Calculated properties

compound, case, functional, remark, thermodynamic threshold energy at 0 K [eV]
gas-phase dissociative electron attachment e⁻ + GaCl2(NMe3) → GaCl(NMe3) + Cl⁻, -, CCSD(T)//ωB97X-D3(BJ), not checked against measurements, -0.85
gas-phase dissociative electron attachment e⁻ + SbCl2(NHtBu) → SbCl2⁻ + NHtBu, -, PBE0-D3(BJ)//ωB97X-D3(BJ), not checked against measurements; a ground state's spin is unsure, 0.83
gas-phase ion-pair formation e⁻ + Pd(OH)(dmap) → Pd(OH)⁻ + dmap⁺ (rearranged) + e⁻, dmap: 1-dimethylamino-2-propoxo, PBE0-D3(BJ)//ωB97X-D3(BJ), not checked against measurements, 6.16
dissociative electron capture by gaseous TeH(NiPr2) to give Te(NiPr2)⁻ and atomic hydrogen, -, B2GP-PLYP-D3(BJ)//ωB97X-D3(BJ), not checked against measurements, 0.89
gas-phase dissociative electron attachment e⁻ + AlMe2(acac) → AlMe2⁻ + acac, acac: acetylacetonato, CCSD(T)//ωB97X-D3(BJ), not checked against measurements, 4.96
gas-phase dissociative ionization e⁻ + ZnH(NHtBu) → Zn(NHtBu)⁺ + H + 2 e⁻, -, CCSD(T)//ωB97X-D3(BJ), not checked against measurements, 10.81
gas-phase dissociative electron attachment e⁻ + SbCl2(OiPr) → SbCl2 + OiPr⁻, -, CCSD(T)//ωB97X-D3(BJ), not checked against measurements, 1.51
"gas-phase electron-impact dissociative ionization of AlF3·py to neutral AlF2·py + F⁺, with 2 electrons outgoing", py: pyridine, CCSD(T)//ωB97X-D3(BJ), not checked against measurements, 24.53